{"formula": "BaCuSn3", "sg": "No. 107", "xc": "HISS", "V/N [Å^3/atom]": 26.8}
{"formula": "NaIn2Br3", "sg": "Immm", "xc": "DFT-PBEsol", "ΔH_f [eV/atom]": -1.00}